DFT results

With SOGGA11, we obtain for Ni<sub>5</sub>PdSn<sub>2</sub> (I4/mmm, #139) an E<sub>form</sub> of -0.30 eV per atom.